{"compound": "half-Heusler LiInSi", "method": "r2SCAN meta-GGA", "E above hull [meV/atom]": 37, "cohesive energy E_c [eV atom⁻¹]": 3.09, "density [g cm⁻³]": 4.11}
{"compound": "Ta4NiSi", "space_group": "I422", "method": "r2SCAN meta-GGA", "tantalum 5d occupation number per atom": 4.0, "barycentre of the filled part of the Ta 5d band referenced to the Fermi energy [eV]": -2.19, "nickel 3d occupation number per atom": 8.7, "barycentre of the filled part of the Ni 3d band referenced to the Fermi energy [eV]": -2.66, "silicon 3p occupation number per atom": 3.0, "barycentre of the filled part of the Si 3p band referenced to the Fermi energy [eV]": -3.99}
{"compound": "SrC4O4·3H2O", "space_group": "P-1", "method": "r²SCAN+rVV10", "B/G": 2.98, "longitudinal acoustic velocity [km/s]": 5.17, "speed of sound (transverse waves) [km/s]": 2.49, "Debye-averaged speed of sound [km/s]": 2.80, "Debye temperature θ_D [K]": 390, "glass limit of κ_lat [W m⁻¹ K⁻¹]": 1.2}
{"compound": "lanthanum tristannide (LaSn3)", "space_group": "P6_3/mmc, no. 194", "method": "r2SCAN meta-GGA", "intraband plasma frequency [eV]": 5.36, "rms band velocity at the Fermi level [×10⁵ m/s]": 7.52, "electrical resistivity times electron MFP [×10⁻¹⁶ Ω m²]": 13.7, "min. plasma freq. [eV]": 4.22, "maximum plasma frequency [eV]": 7.10, "best-axis ρλ [×10⁻¹⁶ Ω m²]": 8.31}
{"compound": "Zr4MnNiP2", "space_group": "Pm, no. 6", "method": "r2SCAN meta-GGA", "B_0 [GPa]": 142}
{"compound": "Ti6MoRh5", "space_group": "Cmmm, no. 65", "method": "r2SCAN meta-GGA", "imaginary part of the dielectric constant due to interband transitions at 0.5 eV": 63, "imaginary part of the dielectric constant due to interband transitions at 0.75 eV": 31, "imaginary part of the dielectric constant due to interband transitions at 1 eV": 26, "imaginary part of the dielectric constant due to interband transitions at 1.25 eV": 25, "imaginary part of the dielectric constant due to interband transitions at 1.5 eV": 26, "imaginary part of the dielectric constant due to interband transitions at 2 eV": 28}
{"compound": "Ba2BiTe4", "space_group": "C2/m", "method": "r²SCAN+rVV10", "DOS at E_F [per eV per atom]": 0.33}
{"compound": "Ra2UO4", "space_group": "Pbam, no. 55", "method": "r²SCAN+U", "electron m* (∥ c) [m₀]": 0.31, "b-axis electron effective mass [m₀]": 0.68, "electron effective mass along a [m₀]": 0.79}
{"compound": "Pd8Ge", "space_group": "I4/mmm, no. 139", "method": "r2SCAN meta-GGA", "DOS at E_F [per eV per atom]": 1.16}
{"compound": "CaLaAgGa", "space_group": "F-43m, no. 216", "method": "r2SCAN meta-GGA", "unscreened Drude plasma energy [eV]": 4.16, "energy of the lowest plasmon mode [eV]": 11.07, "quasi-static Q_LSPR (−ε_1/ε_2) at 633 nm": 0.00, "total solar absorptance of an opaque surface [%]": 43, "visible light transmittance of a 10 nm film [%]": 22, "mean imaginary dielectric constant ε₂ due to interband transitions at wavelengths of 800 to 2500 nm": 22}
{"compound": "Y4Pt2Ag", "space_group": "R-3m, no. 166", "method": "r2SCAN meta-GGA", "average Bader charge of Y [e]": 1.61, "average Bader charge of Pt [e]": -2.63, "average Bader charge of Ag [e]": -1.19}
{"compound": "Zr2RhAs", "space_group": "Amm2, no. 38", "method": "r2SCAN meta-GGA", "real relative permittivity (n² − k²) at 633 nm": 6.6, "imaginary part of the dielectric function at 633 nm": 24}
{"compound": "FeAl2", "space_group": "Cmcm", "method": "r2SCAN meta-GGA", "iron 3d occupation number per atom": 7.0, "barycentre of the filled part of the Fe 3d band referenced to the Fermi energy [eV]": -2.48, "aluminum 3p occupation number per atom": 2.3, "barycentre of the filled part of the Al 3p band referenced to the Fermi energy [eV]": -4.58}
{"compound": "Ti3GeO", "space_group": "Cmcm, no. 63", "method": "r2SCAN meta-GGA", "absolute value of eQV_zz/h at the oxygen nucleus [MHz]": 1.54, "highest ν_NQR(O) [MHz]": 0.452}
{"compound": "AcSiBr", "space_group": "R-3m", "method": "HSE06 hybrid DFT", "theoretical band gap [eV]": 0.00}
{"compound": "Ag2Cr3SbS8", "space_group": "R-3m, no. 166", "method": "r2SCAN meta-GGA", "shear modulus μ [GPa]": 32.4, "Young's modulus [GPa]": 86.1, "Poisson's coefficient ν": 0.33, "density [g cm⁻³]": 4.53, "B [GPa]": 83.0, "universal anisotropy factor A_U": 0.45}